monoclinic Ti$_{6}$O$_{11}$Cl in #8 (close dopant pair) was studied in PBEsol (remark: doubtful), where its cell spin magnetic moment equals 0.229 μ_B and its maximum local spin moment equals 0.049 μ_B.